At the r2SCAN+rVV10 level, a cluster of 4 manganese atoms on hydroxylated monoclinic HfO2(-111) with 2.3 terminal OH per nm² and 2.3 bridging OH per nm² (most stable three-dimensional or standing geometry) shows a shortest intracluster Mn–Mn distance of 2.54 Å, a shortest adsorbate–O(surface) distance of 2.00 Å, a total Bader charge of the cluster of 0.95 e, a net spin magnetisation of the cluster by Hirshfeld partitioning of 1.5 μB and a binding energy of the cluster to the surface, relative to the free cluster in the same frozen geometry (positive if bound) of 4.28 eV.
At the r2SCAN on r2SCAN+rVV10 geometries level, reacted HCOOH (split into CHO2 (on In) and H (on O)) on hydroxylated bixbyite In2O3(111), with 3.4 bridging OH per nm² (coverage 0.56 per nm²) (remark: other products may be lower) shows a vacuum level with the adsorbate relative to that of the adsorbate-free surface of 0.08 eV.
According to PBEsol on HSE06 geometries, Zr-site La next to the O vacancy in monoclinic ZrO2 (charge -2, spin 1/2, on the O site with 3 Zr at a mean 2.09 Å, about C1 symmetry, nucleus: Zr with 6 O at 2.16 to 2.46 Å, with the most spin) (remark: hardly checked against measurements for such a metal; much of the isotropic part may be the PAW potential's error; the isotropic part is numerically unsure by about 3 MHz; the orbital term is left out, and may be large; the isotropic part lacks core polarization) has a ⁹¹Zr Fermi contact term A_iso of -34.2 MHz.
At the r2SCAN level, an O atom (bonded to 3 In and 1 Ga; 3.29 Å from the defect) at interstitial H (charge +1; as a hydroxyl; nearest metals In at 2.5 Å, In at 2.6 Å, Ga at 2.9 Å, In at 3.2 Å and In at 3.5 Å) in low-density non-crystalline InGaZnO4 (mass density 5.53 g/cm³) (remark: such values missed their lab check; a learned potential made the glass) shows a ¹⁷O quadrupolar coupling constant C_Q of 2.97 MHz and a η (EFG) of 0.89.
At the HSE06 level, Pd on Zn's site in wurtzite ZnO (P63mc) (charge -1, spin 1/2, about Cs symmetry, nucleus: Pd with 3 O at 2.10 to 2.31 Å, part of the defect and with the most spin) (remark: transition-metal guests' couplings missed their lab check; the orbital term is left out, and may be large) shows a ¹⁰⁵Pd principal hyperfine constant A_1 (smallest in magnitude) of -36.4 MHz, a Pd-105 hyperfine principal value with the intermediate modulus of 46.3 MHz, a palladium-105 principal hyperfine constant largest in magnitude of -98.2 MHz and an A_iso,cp(¹⁰⁵Pd) of 22.3 MHz.
At the r2SCAN on HSE06 geometries level, Si-site Sc next to a C interstitial in 4H-SiC (P6_3mc) (4H polytype, charge -2, spin 1/2, on the quasi-cubic site of Si, about Cs symmetry, nucleus: C with 1 C at 1.39 Å, 2 Si at 1.73 to 1.86 Å and 1 Sc at 2.11 Å, part of the defect and with the most spin, mean of 2 alike) shows a spin-up minus spin-down electron count in the atom's Voronoi cell of 0.260 electrons.
At the ωB97M-V/SMD//B3LYP-D4 with 12 explicit outer waters plus a DLPNO-CCSD(T) correction found without them level, the acid ionization [Pt(SO4)(H2O)3](aq) ⇌ H⁺(aq) + [Pt(SO4)(OH)(H2O)2]⁻(aq) (ligand, in any protonation state: sulfate) (remark: the same calculation in ωB97M-V/SMD missed its lab check; the method's mean absolute error on like measurements is 1.9 log units) shows a pKa (25 °C) of 5.2.
At the r2SCAN+rVV10 level, an unsupported 6-cation-layer (001) slab cleaved from ferroelectric o-ZrO2 (Pca21) (c-axis polarization, (1×2) surface cell, passivated with 2 OH⁻ at the positive polar face and 2 H⁺ at the negative polar face, 1 Al on Zr sites plus 1 F on O sites in a 53 Å² cell, dopants in the top cation layer at the negative polar face) (remark: not checked against measurements) shows a d_min(Al–F) of 3.73 Å and an average change in bond vectors far from the dopants of 0.01 Å.